Simulation summary

According to r²SCAN with HSE06 band edges, a V$_{Mg}$ center in Mg$_{2}$B$_{24}$C (P-4n2) (growth environment most conducive to this defect, lattice site 2c (0, 0.5, 0.25)) (remark: further charges may be stable) has a formation energy (E$_{F}$ = E$_{g}$/2) of -0.79 eV.
According to r²SCAN+rVV10 with HSE06 band edges, a Se$_{i}$ center in DyNaSe$_{2}$ (R-3m) (at the chemical potential limit most favorable to the defect) (remark: further charges may be stable) has a formation energy (E$_{F}$ = E$_{g}$/2) of 1.90 eV.